{"formula": "underdense amorphous InGaZnO4 of density 5.53 g/cm³", "case": "O atom (bonded to 2 In, 1 Ga and 1 Zn at 1.86 to 2.40 Å), defect-free, melt-quenched sample 4", "xc": "LAK on r2SCAN geometries", "remark": "such values missed their lab check; a learned potential made the glass; the sign means little, as η is near 1", "¹⁷O quadrupole coupling C_Q (eQV_zz/h) [MHz]": -1.62}